Simulation summary

Crystal	Space group	System	Method	Result
Co5NiSe8	I-4m2	neutral Se vacancy (next to 4 Co), 28-atom cell	r²SCAN+rVV10	density of states N(E) averaged over approximately E_F ± 0.4 eV 0.541 states/eV per atom; spin polarization around the Fermi energy 2.83 %; max. atomic spin moment m_s 1.852 Bohr magnetons
AgBaO2	Cmmm, no. 65	-	vdW-DF	density of states N(E) averaged over approximately E_F ± 0.4 eV 0.374 states/eV per atom
Chevrel-phase Mo6YSe8	-	-	r2SCAN	density of states N(E) averaged over approximately E_F ± 0.4 eV 0.321 states/eV per atom
Al2Zn2La	I4/mmm, no. 139	point defect Ga_Al, 1-in-10 replacement	AM05	density of states N(E) averaged over approximately E_F ± 0.4 eV 0.318 states/eV per atom